Within GGA-PBEsol, calcium platinum hydride (Ca2PtH4) (I4/mmm) (remark: without LO-TO splitting) is found to have a highest-frequency Γ mode without LO–TO splitting of 2004 cm-1.
Within GGA-PBEsol, Mg2Pb5S5Se2 (R3m) (remark: without LO-TO splitting) is found to have a highest-frequency Γ mode without LO–TO splitting of 290 cm-1.
Within HSE, Zn2Ge2Bi3As (C2) (remark: without LO-TO splitting) is found to have a highest-frequency Γ mode without LO–TO splitting of 239 cm-1.
Within r²SCAN, Rb2AsCl5 (I4mm) (remark: without LO-TO splitting) is found to have a highest-frequency Γ mode without LO–TO splitting of 383 cm-1.
Within rVV10, Bi3SbS4Br4 (P1) (+2.4% biaxial strain in the (100) plane) (remark: without LO-TO splitting) is found to have a highest-frequency Γ mode without LO–TO splitting of 292 cm-1.
Within GGA-PBEsol, cadmium molybdenum nitride (CdMoN2) (P63/mmc) (remark: without LO-TO splitting) is found to have a highest-frequency Γ mode without LO–TO splitting of 651 cm-1.
Sn3TeSe5 (R3) was studied in DFT-LDA (remark: without LO-TO splitting), where its highest-frequency Γ mode without LO–TO splitting equals 234 cm-1.
Within r2SCAN+rVV10, Pb3Zn2S5 (R3m) (remark: without LO-TO splitting) is found to have a highest-frequency Γ mode without LO–TO splitting of 359 cm-1.